- Cd₃SbCl₃ (#6): HSE06 hybrid DFT density 3.737 g/cm³, mean distance to the nearest neighbour 2.594 Å, lattice constant a 7.373 Å, lattice constant b 4.650 Å, lattice constant c 7.375 Å, β of the conventional cell 96.49 °